First-principles data

Formula, Case, Method, Remark, Quadrupole coupling C_Q of ¹⁷O [MHz], Field-gradient asymmetry η
a-InGaZnO₄ at a low density of 5.24 g/cm³, "O atom (of a hydroxyl; neighbours Ga at 1.88 Å (which has 4 O), Zn at 2.17 Å (4 O); H at 0.972 Å; 0.97 Å from the defect) at interstitial H (charge +1; as a hydroxyl; nearest metals Ga at 2.4 Å, Zn at 2.7 Å, Zn at 2.9 Å, Zn at 2.9 Å and Ga at 3.1 Å)", HSE06 on r2SCAN geometries, "such values missed their lab check; a learned potential made the glass; the sign means little, as η is near 1", -6.51, 0.95